Simulation summary

Crystal	Symmetry	Case	Method	Remark	Result
monoclinic copper silver oxide CuAg2O	C2/m, #12	-	BEEF-vdW	-	electronic density of states near the Fermi level (within about 0.4 eV) 0.339 states/eV per atom; Ag3O–Cu3O mixing energy (P-31m endmembers as reference) 8.286 meV per atom
tetragonal Sc5RhIn4 intermetallic	P4/mmm, #123	-	PBEsol	-	Hill-averaged shear modulus GH 41.82 GPa; Hill Young's modulus EH 107.2 GPa; stiffness matrix element C11 125.0 GPa; stiffness matrix element C12 52.50 GPa; stiffness matrix element C13 67.78 GPa; stiffness matrix element C33 108.7 GPa
tetragonal IrCo intermetallic	I41/amd, #141	-	HSE06	-	calculated band gap 0.0 eV
cubic strontium calcium silicide SrCaSi	F-43m, #216	(110) slab, t_film = 10.4 Å	HSE12s	-	calculated min. direct gap 0.848 eV
tetragonal CaCl2I2Rb2	I4/mmm, #139	(100) slab, t_film = 10.6 Å	r2SCAN	-	valence band maximum below the vacuum level 5.8 eV
rhombohedral BiFeO3	-	Mn atom occupying a Bi lattice site (Mn(Bi)), 1 of 6 replaced	r2SCAN	-	net μ_spin per cell 4 μ_B; highest spin moment of any atom 3.898 μ_B
triclinic Nb10Ga3Sn3 intermetallic	P1, #1	neutral missing Nb atom (v(Nb)) (next to 1 Ga, 2 Nb and 3 Sn), relative to the pure elements, supercell of 32 atoms	PBEsol	-	energy of formation 2.0 eV
tetragonal CaAgNi4 intermetallic	I-4m2, #119	-	SevenNet-0 (machine-learned potential)	-	longitudinal wave velocity of the polycrystalline aggregate 4.786 km/s; isotropic aggregate VS 2.346 km/s; Debye temperature from elastic constants 323.6 K
rhombohedral Ta2V3Co intermetallic	R-3m, #166	Nb atom occupying a vanadium lattice site (Nb(V)), 1 of 12 replaced	r²SCAN+rVV10	-	energy of substitution 0.7 eV
Y3GeTe2	C2/m	(010) surface, 6.3 Å film	PBEsol	-	electronic density of states near the Fermi level (within about 0.2 eV) 0.611 states/eV per atom
IrCu2	P-3m1	-	PET-OMat-S (machine-learned potential)	-	volume per atom 13 Å3/atom
rhombohedral lanthanum titanium oxide La4Ti3O12	R-3, #148	Mn atom occupying a Ti lattice site (Mn(Ti)) (site 2 of 2), 1 of 6 replaced	r²SCAN+rVV10	doubtful: differences from other cells or methods may come from unequal k-meshes, smearings or other settings	highest spin moment of any atom 2.543 μ_B
La2NiZn3	Pmm2	Ga substituting for Zn (next to 1 Ni and 2 Zn), 1 in 12	PBEsol	-	electronic density of states near the Fermi level (within about 0.4 eV) 0.814 states/eV per atom
tetragonal yttrium indium aluminum nitride YInAl2N4	I-4, #82	-	HSE06	-	unit cell dimension a 4.832 Å; c lattice constant 9.028 Å
inverse trirutile O6V2W	-	Se atom occupying a vanadium lattice site (Se(V)), 1 of 8 replaced	PBEsol	doubtful: the cell isn't fully relaxed	energy of substitution 5.8 eV
monoclinic Br2Cl4Rb2Zr	C2/m, #12	(010) slab, t_film = 3.6 Å	HSE06	-	E_surf 0.1 J/m^2
TbNi2B2C	I4/mmm	(100) surface, 3.5 Å film	PBEsol	-	magnetic moment 1.0 Bohr magnetons per atom
rhombohedral zirconium niobium nitride Zr3NbN4	R-3m, #166	-	r2SCAN	-	volume per atom 12 Å3/atom
Y2Rh2Zn	C2/c	(100) surface, 19.1 Å film	r2SCAN	-	electronic density of states near the Fermi level (within about 0.2 eV) 0.536 states/eV per atom
tetragonal V8Zn intermetallic	I4/mmm, #139	neutral missing vanadium atom (Va(V)) (next to 12 V and 2 Zn), Zn-rich limit, 27-atom supercell	MACE-MPA-0 (machine-learned potential)	-	energy of formation 2.2 eV
monoclinic iron mercury oxide FeHgO	C2/m, #12	-	PBEsol	without LO-TO splitting	highest-frequency Γ mode without LO–TO splitting 694 cm^-1
monoclinic tin germanide Sn2Ge3	C2/m, #12	neutral missing Ge atom (v(Ge)) (site 3 of 3), Ge-rich limit, 30-atom supercell	PET-MAD-S 1.6 (machine-learned potential)	-	energy of formation 1.8 eV
monoclinic Al3Ga3N2P4	Pm, #6	-	LMBJ	-	calculated widest DOS gap near the Fermi level EF 1.042 eV; calculated gap between the highest occupied and lowest unoccupied levels 1.042 eV
Cs8AgAu3Bi4	C2/m	-	PBEsol+D3	-	enthalpy of formation -0.4 eV/atom